DFT results

Q: What does rev-vdW-DF2//r²SCAN+rVV10 give for the etch step *TiF2 + HF(g) → *TiF2-F + H (on 1 O) (HF splitting its H-F bond; once the site has reacted with 2 HF) on clean anatase TiO$_2$ (101) slab (1.16 nm² slab cell) (remark: not checked against measurements; other bonds change too)?
A: The energy of the lowest-lying product found for the same dissociation relative to the separated reactants (connectivity may differ from that written) is -1.07 eV.

Q: What does r²SCAN+rVV10 give for the etch step HCl(g) → Cl (held as an anion, near the surface but with no covalent bond to it) + H (on 1 O) (HCl splitting its H-Cl bond, starting over Ga and O) on OH-covered amorphous InGaZnO$_4$ (6.9 nm⁻²) (1.16 nm² slab cell) (remark: not checked against measurements; one patch of a glass that a learned potential made; other bonds change too; the surface is metastable, as it has a lower form)?
A: The energy of the lowest-lying product found for the same dissociation relative to the separated reactants (connectivity may differ from that written) is -1.93 eV.

Q: What does r²SCAN+rVV10 give for the etch step HCl(g) → Cl (on 2 Hf) + H (on 1 O) (HCl splitting its H-Cl bond, starting over Hf and O) on bare monoclinic HfO2(001) (1.06 nm² cell) (remark: not checked against measurements; other bonds change too; the surface is metastable, as it has a lower form)?
A: The energy of the lowest-lying product found for the same dissociation relative to the separated reactants (connectivity may differ from that written) is -3.07 eV.

Task: estimate the r²SCAN+rVV10 result for the etch step HBr(g) → Br (on 2 Zr) + H (on 1 O) (HBr splitting its H-Br bond, starting over Zr and O) on bare (001)-oriented monoclinic ZrO$_2$ surface (A$_{cell}$ = 1.07 nm²) (remark: not checked against measurements; other bonds change too; the surface is metastable, as it has a lower form).
Answer: energy of the same dissociation (from the separated reactants to its lowest product found, which may be bonded otherwise than in the equation) -2.80 eV

Q: What does RPBE//r²SCAN+rVV10 give for the etch step *PH + HI(g) → I (on 1 P) + *PH-H (HI splitting its H-I bond) on InP(100)-(2×2), ending in P dimers with one H each (1.39 nm² slab cell) (remark: not checked against measurements; other bonds change too)?
A: The energy of the lowest-lying product found for the same dissociation relative to the separated reactants (connectivity may differ from that written) is -0.90 eV.